{"formula": "Sc2ZnSb", "sg": "Amm2, No. 38", "xc": "GGA-PBEsol", "lowest zone-center optical phonon frequency (negative if imaginary) [cm^-1]": 80.58, "λ_e-ph": 0.298, "mean free path of electrons at 300 K [nm]": 4.928}
{"formula": "Li2HgBr4", "sg": "I-42m, No. 121", "case": "P = 1.5 GPa", "xc": "r2SCAN+D4", "lowest zone-center optical phonon frequency (negative if imaginary) [cm^-1]": 42.33, "average ε_∞": 3.606, "n_avg (long-wavelength limit, mean over directions)": 1.899, "refractive index difference n_e − n_o": -0.032}
{"formula": "TiRuAuSn", "sg": "I-4m2, No. 119", "xc": "PET-OMAD-S (machine-learned potential)", "lowest zone-center optical phonon frequency (negative if imaginary) [cm^-1]": 86.37}
{"formula": "K2Na2SnO4", "sg": "C2/m, No. 12", "xc": "r²SCAN", "lowest zone-center optical phonon frequency (negative if imaginary) [cm^-1]": 116.5, "average ε_∞": 3.147, "n_avg (long-wavelength limit, mean over directions)": 1.774}
{"formula": "Sc4Sb3S", "sg": "Cmmm, No. 65", "xc": "GGA-PBEsol", "lowest zone-center optical phonon frequency (negative if imaginary) [cm^-1]": 75.57}
{"formula": "ordered GaP0.6As0.4", "sg": "Cm, No. 8", "xc": "r²SCAN", "lowest zone-center optical phonon frequency (negative if imaginary) [cm^-1]": 77.21}
{"formula": "W2Al", "sg": "P-3m1, No. 164", "xc": "SevenNet-0 (machine-learned potential)", "lowest zone-center optical phonon frequency (negative if imaginary) [cm^-1]": 95.48}
{"formula": "CsCl-type iron monosilicide", "case": "(111)-plane biaxial strain: -2%", "xc": "r²SCAN", "lowest zone-center optical phonon frequency (negative if imaginary) [cm^-1]": 297.7}